crystal; system; functional; remark; result
Ir segregant at the Σ3 (112)[1-10] STGB in bcc Mo; A = 0.73 nm² per solute; r²SCAN; not checked against measurements; FS segregation energy with the solute in its most stable site on either fracture surface, substitutional site in bulk Mo as zero (negative = bound) -0.92 eV
interfacial Mn at coincident Mo(110)/w-AlN(000-1) (N-terminated); one solute atom per 0.84 nm², with AlN strained 1.4% and -0.6% to fit a 6:5 surface-cell match at 19.5° rotation; r²SCAN; "not checked against measurements; an idealized interface, with no sites tried inside the AlN"; solute segregation energy to the free Mo fracture surface relative to a substitutional site in bulk Mo (negative if bound) -0.62 eV
Co at the Mo(110)/bilayer graphene coincidence interface; one solute per 1.12 nm² of interface, 16:22 surface-cell match, rotation angle 6.2°, graphene under -0.1% and -2.6% in-plane strain; r²SCAN+rVV10; "not checked against measurements; an idealized interface, with no sites tried inside the graphene"; solute segregation energy to the free Mo fracture surface relative to a substitutional site in bulk Mo (negative if bound) -0.51 eV
V at the coincidence interface of Mo(110) with Ti-terminated TiN(111); one solute atom per 0.98 nm², matched at 14:13 surface cells, rotated by 0.8°, TiN strained by 0.2% and -2.7%; r²SCAN; "not checked against measurements; an idealized interface, with no sites tried inside the TiN"; solute segregation energy to the free Mo fracture surface relative to a substitutional site in bulk Mo (negative if bound) -0.07 eV